DFT results

double perovskite Cs2CuBiCl6 (space group Fm-3m), at 4 GPa
functional: GLLB-SC
calculated VBM–CBM gap: 2.25 eV